We ran r2SCAN meta-GGA on a Mo<sub>3</sub>Ni(2 2 1) slab in Pm-3n, no. 223 (no spin) and found that its workfunction is 4.13 eV.
We ran r2SCAN meta-GGA on a cubic YSn<sub>3</sub>(2 1 1) slab and found that its workfunction is 3.90 eV.
We ran r2SCAN meta-GGA on a Sc<sub>2</sub>Mn<sub>3</sub>Ir(3 1 0) slab in C2/m, no. 12 and found that its workfunction is 3.89 eV.
When a TaVC<sub>2</sub>(10-14) slab in R-3m, no. 166 is calculated with r2SCAN meta-GGA, the workfunction is 3.91 eV.
We ran r2SCAN meta-GGA on a Ta<sub>3</sub>Ge<sub>2</sub>(1 0 0) slab in P4/mbm, no. 127 and found that its workfunction is 3.96 eV.
When a Ni<sub>5</sub>InAl<sub>2</sub>(1 0 1) slab in I4/mmm, no. 139 (no spin) is calculated with r2SCAN meta-GGA, the workfunction is 4.54 eV.
When a La<sub>2</sub>Y<sub>3</sub>Pt<sub>4</sub>(1 0 1) slab in P2<sub>1</sub>/c, no. 14 is calculated with r2SCAN meta-GGA, the workfunction is 2.97 eV.
We ran r2SCAN meta-GGA on an Ag<sub>3</sub>Sn<sub>2</sub>Ge<sub>3</sub>P<sub>6</sub>(1 1 0) slab in I-43m, no. 217 and found that its workfunction is 4.87 eV.
When a CaRhGe<sub>3</sub>(1 0 0) slab in I4mm, no. 107 is calculated with r2SCAN meta-GGA, the workfunction is 4.05 eV.
We ran r2SCAN meta-GGA on the (133) surface of VW4Mo4 in Fmmm and found that its workfunction is 4.67 eV.
When the (10-16) surface of Ni2ZrGe in P63/mmc is calculated with r2SCAN meta-GGA, the workfunction is 3.78 eV.
We ran r2SCAN meta-GGA on a Sc<sub>2</sub>BiTe(10-10) slab in P6<sub>3</sub>/mmc, no. 194 and found that its workfunction is 3.88 eV.